Computed values

| Formula | Space group | Method | Result |
|---|---|---|---|
| trigonal Rb$_{2}$LiCoCl$_{6}$ | P-3m1 | PET-OMat-S (machine-learned potential) | shear modulus (Hill average) 4.08 GPa; Young's modulus (Hill average) 10.79 GPa; elastic constant C11 24.98 GPa; elastic constant C12 7.42 GPa; elastic constant C13 0.44 GPa; elastic constant C33 25.33 GPa |
| tetragonal La$_{2}$Co$_{2}$GeSi | P4mm | MACE-MPA-0 (machine-learned potential) | shear modulus (Hill average) 32.28 GPa; Young's modulus (Hill average) 79.96 GPa; elastic constant C11 127.9 GPa; elastic constant C12 29.78 GPa; elastic constant C13 27.97 GPa; elastic constant C33 60.49 GPa |
| MoCo3Si3Ge | P1 | PET-OMat-S (machine-learned potential) | shear modulus (Hill average) 79.06 GPa; Young's modulus (Hill average) 206.3 GPa; highest zone-centre vibration of the computed cell 430.8 cm⁻¹; energy of mixing from MoCo3Si4 and MoCo3Ge4 in the R3 structure 16.77 meV/atom; Poisson's ratio (Hill average) 0.305; longitudinal speed of sound in a polycrystal 6.278 km/s |
| monoclinic Zr$_{3}$NbFe$_{4}$P$_{4}$ | Pm | MACE-MPA-0 (machine-learned potential) | shear modulus (Hill average) 104.8 GPa; Young's modulus (Hill average) 270.5 GPa; highest zone-centre vibration of the computed cell 388.4 cm⁻¹; energy of mixing from ZrFeP and NbFeP in the Pnma structure 5.362 meV/atom; Poisson's ratio (Hill average) 0.291; longitudinal speed of sound in a polycrystal 7.009 km/s |